Simulation summary

[r²SCAN] monoclinic C3Nb4S3Ta2 in C2/c: calculated band gap = 0.00 eV
[HSE] C17H14ClNO2 in P-1: calculated band gap = 3.52 eV
[HSE] monoclinic CuO6ReSr2 in C2/m: calculated band gap = 1.07 eV
[HSE] rhombohedral CuO12P3TiZn in R3c: calculated band gap = 2.34 eV
[r²SCAN] Na2ZnP2O7 in P42/mnm: calculated band gap = 4.86 eV
[r2SCAN+rVV10] orthorhombic S4Sr6Te in Cmcm: calculated band gap = 0.00 eV
[HSE] cubic FeNi in Fd-3m: calculated band gap = 0.00 eV
[r2SCAN+rVV10] rhombohedral SbTeY2 in R-3m: calculated band gap = 0.00 eV